Task: estimate the GGA-PBEsol result for Ni4InSn2Sb (Pmm2).
Answer: frequency of the lowest Γ-point optical mode (negative values denote imaginary frequencies) 64.74 1/cm

Task: estimate the r²SCAN result for SnInCu (No. 129).
Answer: volume 21.4 Å³/atom

Task: estimate the GGA-PBEsol result for ordered Zr2Al0.5In0.5 (No. 59).
Answer: volume 20.8 Å³/atom

Q: What does HSE06+D3 give for C52H32N6 (No. 2) (at 0.5 GPa)?
A: The calculated Eg is 2.33 eV.

Task: estimate the r²SCAN result for AlIn3SbP2As (No. 46) (+2% biaxial strain in the (001) plane).
Answer: strain-induced change in total energy 5.694 meV/atom and average in-plane stress (tensile positive) 1.656 GPa

Q: What does RPA@r²SCAN give for MgBiF6 (C2/m)?
A: The formation energy per atom is -2.54 eV per atom.

Task: estimate the HSE12s result for CoRhNiAg (Cmm2) (on the lattice of RuRhNiAg).
Answer: magnetic moment per atom 1.07 μB/atom

Task: estimate the rSCAN result for SnFeNa2S4 (No. 42) (remark: doubtful: it includes the strain energy of another functional's geometry).
Answer: formation energy per atom -0.84 eV per atom

Experimentally, unstrained TlCl (CsCl type, Pm-3m) has an electronic permittivity of 5.1 (infrared reflectivity oscillator fit). Experimentally, unstrained TlCl (Pm-3m) has a refractive index of 2.193 (single crystal).
Task: estimate the GGA-PBEsol result for B1 TlCl (-2% biaxial strain in the (110) plane).
Answer: frequency of the lowest Γ-point optical mode (negative values denote imaginary frequencies) 75.18 1/cm, average ε∞ 4.775 and mean long-wavelength refractive index 2.185

Task: estimate the vdW-DF3-opt2 result for Zr5S8 (No. 166).
Answer: mean density of states in a window of roughly ±0.4 eV centred on EF 0.378 states/eV per atom

Task: estimate the r²SCAN result for Al6CuNiMo2 (No. 38).
Answer: lattice parameter a 4.369 Å, lattice parameter b 4.380 Å, lattice parameter c 14.65 Å, ρ_calc 5.638 g/cm3 and average nearest-neighbor distance ⟨dNN⟩ 2.578 Å

Task: estimate the HSE06 result for AlCu2Ti (No. 225).
Answer: mean density of states in a window of roughly ±0.2 eV centred on EF 0.335 states/eV per atom, average electron speed at the Fermi level 6.413 10⁵ m/s, shear modulus (VRH average) 65.62 GPa, isotropic Young's modulus in the Voigt–Reuss–Hill (VRH) scheme 170.4 GPa, elastic constant C11 182.2 GPa and elastic constant C12 120.2 GPa